{"compound": "Mn3Fe9Co2Ni", "space_group": "Cm", "method": "HSEsol", "remark": "doubtful: it includes the strain energy of another functional's geometry", "formation energy referenced to the R3m phases of MnFe3Ni and MnFe3Co [meV per atom]": -67.56}